{"compound": "Ba2CdO3", "space_group": "P-3m1", "method": "r²SCAN", "effective mass of electrons [m₀]": 0.39}
{"compound": "LuGa4N5", "space_group": "I4/m", "method": "PBEsol", "effective mass of electrons [m₀]": 0.26}
{"compound": "InGa3P2Sb2", "space_group": "C2", "method": "HSE06", "effective mass of electrons [m₀]": 0.08}
{"compound": "Al5P2AsSb2", "space_group": "R3m", "method": "HISS+SOC", "effective mass of electrons [m₀]": 0.33}